First-principles data

Formula, Symmetry, Theory, Result
In2Ga3As4Sb, R3m, PET-OMAD-S (machine-learned potential), G_H 27.60 GPa; E_Hill 70.81 GPa; c11 95.62 GPa; c12 34.79 GPa; c13 30.08 GPa; c33 108.0 GPa
C1 Hf3 N1 Zr1, "Amm2, orthorhombic", PET-OMat-S (machine-learned potential), G_H 98.12 GPa; E_Hill 247.9 GPa; polycrystalline Poisson's ratio ν (Hill average) 0.264; polycrystalline longitudinal sound velocity 5.220 km/s; isotropic aggregate V_S 2.958 km/s; Θ_D (elastic) 387.7 K
Hf3SnGe2Si2O16, P1, MACE-MPA-0 (machine-learned potential), G_H 13.20 GPa; E_Hill 30.21 GPa; highest Γ-point phonon frequency of the simulation cell 973.3 cm-1
Ge1 Ni2 Si1, "Pmc2₁, orthorhombic", PET-OMat-S (machine-learned potential), G_H 56.87 GPa; E_Hill 151.2 GPa
Ge2 N8 Si3 Sn1, "Pm, monoclinic", PET-OMat-S (machine-learned potential), G_H 61.08 GPa; E_Hill 163.0 GPa
Bi3 Sb1, "Cm, monoclinic", PET-OMAD-S (machine-learned potential), G_H 17.47 GPa; E_Hill 45.22 GPa
Zn3SSeTe, Cm, PET-MAD-S 1.6+D3(BJ) (machine-learned potential), G_H 29.19 GPa; E_Hill 75.65 GPa
In4 Mg1 O8 Zn1, "F4̄3m, cubic", PBEsol, G_H 59.66 GPa; E_Hill 157.6 GPa; c11 207.4 GPa; c12 116.4 GPa
Co1 Pt1 Si4, "R3̄m, rhombohedral", SevenNet-l3i5 (machine-learned potential), G_H 29.76 GPa; E_Hill 83.83 GPa; c11 192.5 GPa; c12 123.3 GPa; c13 134.7 GPa; c33 210.8 GPa
C3 Ge2 Si5, "Cm, monoclinic", MACE-MPA-0 (machine-learned potential), G_H 58.50 GPa; E_Hill 152.7 GPa; polycrystalline Poisson's ratio ν (Hill average) 0.305; Vickers hardness (empirical model) 8.833 GPa; polycrystalline longitudinal sound velocity 7.364 km/s; isotropic aggregate V_S 3.901 km/s
Al2 As5 In3, "Imm2, orthorhombic", SevenNet-0 (machine-learned potential), G_H 22.15 GPa; E_Hill 57.88 GPa; polycrystalline Poisson's ratio ν (Hill average) 0.307; Vickers hardness (empirical model) 3.344 GPa; polycrystalline longitudinal sound velocity 4.088 km/s; isotropic aggregate V_S 2.158 km/s
Na3Pb2, Cmmm, LDA, G_H 8.27 GPa; E_Hill 21.72 GPa
Al2 As1 Ga2 Sb3, "Fmm2, orthorhombic", PBE, G_H 31.31 GPa; E_Hill 77.88 GPa; highest Γ-point phonon frequency of the simulation cell 327.0 cm-1; mixing enthalpy with respect to P4̄m2 GaAlAs₂ and P4̄m2 GaAlSb₂ 14.26 meV atom⁻¹
Cd5 La2 Mg3, "Amm2, orthorhombic", PET-MAD-S 1.6 (machine-learned potential), G_H 15.49 GPa; E_Hill 42.19 GPa; highest Γ-point phonon frequency of the simulation cell 298.0 cm-1; polycrystalline Poisson's ratio ν (Hill average) 0.362; polycrystalline longitudinal sound velocity 3.458 km/s; isotropic aggregate V_S 1.608 km/s
Cd3 Se2 Te2 Zn1, "Cm, monoclinic", Stillinger-Weber (force field), G_H 24.91 GPa; E_Hill 64.31 GPa; polycrystalline Poisson's ratio ν (Hill average) 0.291; polycrystalline longitudinal sound velocity 3.823 km/s; isotropic aggregate V_S 2.075 km/s; Θ_D (elastic) 223.7 K
Mg2Zn3Cd3O8, Pm, MACE-MPA-0+D3(BJ) (machine-learned potential), G_H 28.77 GPa; E_Hill 79.45 GPa; highest Γ-point phonon frequency of the simulation cell 551.6 cm-1; mixing enthalpy with respect to Pm MgZn₃O₄ and Pm MgCd₃O₄ 14.07 meV atom⁻¹; polycrystalline Poisson's ratio ν (Hill average) 0.381; polycrystalline longitudinal sound velocity 5.253 km/s